First-principles data

Fe2Co2Rh [R-3m]; r²SCAN; magnetization M: 2.14 μB/atom
BaSrGe [Pnma]; r²SCAN; magnetization M: 0.00 μB/atom
FrDy2AlO5 [Pnma]; r²SCAN (remark: 4f moments left out); magnetization M: 0.00 μB/atom
double perovskite Cs2InSbCl6; HSEsol; magnetization M: 0.00 μB/atom
BaCa2CuFe2O7 [P4/mmm]; r2SCAN+U; magnetization M: 0.00 μB/atom
Zr3Co2Ni2Sn3 [I-4m2]; GGA-PBEsol (remark: the magnetic order is undecided); magnetization M: 0.00 μB/atom
BiNbO4 [P2/c]; r2SCAN+rVV10; magnetization M: 0.00 μB/atom
Sr2Gd2O5 [C2/m]; r²SCAN; magnetization M: 0.00 μB/atom
Co13Pt3 [R3m]; r²SCAN; magnetization M: 1.60 μB/atom
ScIr6Sn [Fm-3m]; r²SCAN; magnetization M: 0.00 μB/atom
NaSrAs [P4/nmm]; r²SCAN; magnetization M: 0.00 μB/atom
SiAs4Te7 [P-3m1]; r2SCAN+rVV10; magnetization M: 0.00 μB/atom
Ca3Al2F12 [Ia-3d]; r²SCAN; magnetization M: 0.00 μB/atom
Mg2FeOsO6 [R3]; r2SCAN+U; magnetization M: 0.20 μB/atom
Ba2Fe3O6(O2) [I222]; HSE; magnetization M: 0.00 μB/atom
HfNb3S2 [Pmma]; r²SCAN; magnetization M: 0.00 μB/atom